Simulation summary

amorphous In-Ga-Zn oxide (In:Ga:Zn = 2:1:1), In atom (bonded to 5 O at 2.09 to 2.28 Å), defect-free, quenched sample 4
functional: LAK on r²SCAN geometries
remark: such values missed their lab check, which had only other elements; a learned potential made the glass
quadrupole coupling constant C_Q of ¹¹⁵In: 207 MHz

a-InGaZnO4 model prepared by cooling at 3 K/ps, In atom (bonded to 6 O; 3.44 Å from the defect) at an O vacancy (charge 0; the missing O was bonded to 3 Ga; nearest metals Ga at 1.7 Å, Ga at 1.9 Å, Ga at 2.4 Å, Ga at 2.8 Å and Zn at 3.3 Å)
functional: r2SCAN
remark: such values missed their lab check, which had only other elements; a learned potential made the glass
quadrupole coupling constant C_Q of ¹¹⁵In: 187 MHz
quadrupolar asymmetry parameter ηQ: 0.81

amorphous In-Ga-Zn-O (In:Ga:Zn = 5:1:3), In atom (bonded to 5 O at 2.13 to 2.19 Å), defect-free, quenched sample 1
functional: r²SCAN with semicore states
remark: such values missed their lab check, which had only other elements; a learned potential made the glass; the sign means little, as η is near 1
quadrupole coupling constant C_Q of ¹¹⁵In: 162 MHz

amorphous In-Ga-Zn-O (In:Ga:Zn = 3:1:1), In atom (bonded to 5 O; to 6 O without the defect; 3.95 Å from the defect) at interstitial H (charge -1; as a hydroxyl; nearest metals In at 2.7 Å, In at 2.8 Å, In at 2.9 Å, In at 3.0 Å and Zn at 3.1 Å)
functional: r2SCAN
remark: such values missed their lab check, which had only other elements; a learned potential made the glass; metals trap two of the electrons, and in HSE06 such forms are almost never as stable as charge +1; includes a lasting rearrangement of the glass
quadrupole coupling constant C_Q of ¹¹⁵In: 158 MHz
quadrupolar asymmetry parameter ηQ: 0.69